First-principles data

- Ta6O [C2/m, #12]: HSE06 density of states within about 0.4 eV of the Fermi level 0.411 states/eV per atom
- Lu6O3N2 [C2/m, #12], biaxial ε_∥ = +1.5%, (100) plane: PBEsol density of states within about 0.4 eV of the Fermi level 0.326 states/eV per atom, energy relative to the unstrained cell 5.863 meV/atom, mean in-plane stress, positive in tension 4.412 GPa
- Ga2MgAg2Y2 [P-1, #2], C2/m ordered phase: PBEsol density of states within about 0.4 eV of the Fermi level 0.568 states/eV per atom
- Sn3TaS8 [P-3m1, #164], biaxial ε_∥ = -0.5%, (0001) plane: HSE06+D3(BJ) density of states within about 0.4 eV of the Fermi level 0.124 states/eV per atom
- Sn9Si2C [P3m1]: r²SCAN density of states within about 0.4 eV of the Fermi level 0.184 states/eV per atom
- Zn2Cu2Mg3P4 [P-3m1, #164], -0.8% uniaxial strain parallel to [11-20]: AM05 density of states within about 0.4 eV of the Fermi level 0.066 states/eV per atom
- Pd2Pt7AuAg [Cm], +1% biaxial strain in the (010) plane, other dimensions held: r²SCAN density of states within about 0.4 eV of the Fermi level 1.252 states/eV per atom, energy relative to the unstrained cell 4.296 meV/atom, mean in-plane stress, positive in tension 4.219 GPa
- LuTi3C3 [Cc]: AM05 density of states within about 0.4 eV of the Fermi level 0.573 states/eV per atom
- InAuCa [Pnma, #62], external pressure of 4 GPa: rMS-RPBEl density of states within about 0.4 eV of the Fermi level 0.410 states/eV per atom
- ordered Hf0.5Ti1.5CoAu [Cm, #8], external pressure of 15 GPa: HSE06 density of states within about 0.4 eV of the Fermi level 0.455 states/eV per atom
- GaB5N3As3 [Cm], on the lattice of GaB5N3P3: PBEsol density of states within about 0.4 eV of the Fermi level 0.162 states/eV per atom
- Hf4ZrMn5 [P4/mmm], spins alternating (110) planes: PBEsol (remark: doubtful) density of states within about 0.4 eV of the Fermi level 1.478 states/eV per atom